DFT results

PBEsol run on cubic Nb in Im-3m, under [111] uniaxial tensile stress (remark: not checked against measurements; in r2SCAN an instability sets in before the peak) finished: engineering tensile strain at peak stress = 35 %
r2SCAN run on CuPd in Pm-3m, in tension along [100], other stresses relaxed (remark: not checked against measurements; in r2SCAN an instability sets in before the peak) finished: engineering tensile strain at peak stress = 7.5 %